First-principles data

ordered Rb$_{0.5}$Li$_{0.5}$I (Immm, #71) | AK13 (remark: doubtful) | hole effective mass (harmonic mean over directions): 1.361 m_e
GaAl$_{4}$BAs$_{6}$ (Cm, #8) | r2SCAN | hole effective mass (harmonic mean over directions): 0.248 m_e
InAl$_{2}$As$_{3}$ (Pmn2$_{1}$, #31) | MGGAC | hole effective mass (harmonic mean over directions): 0.412 m_e
CsAlS2 (C2/c) | LDA | hole effective mass (harmonic mean over directions): 1.780 m_e
SrCO$_{3}$ (strontium carbonate) (Imm2, #44) | r2SCAN (remark: doubtful) | hole effective mass (harmonic mean over directions): 3.803 m_e
FrCs$_{3}$I$_{4}$ (Cmmm, #65) | HSE06 (remark: doubtful) | hole effective mass (harmonic mean over directions): 1.306 m_e
Rb$_{2}$CdZnF$_{6}$ (Fm-3m, #225) | MS2 (remark: doubtful) | hole effective mass (harmonic mean over directions): 1.039 m_e
ordered Ga$_{0.5}$Al$_{0.5}$Sb (P2$_{1}$/m, #11) | r²SCAN-L | hole effective mass (harmonic mean over directions): 0.214 m_e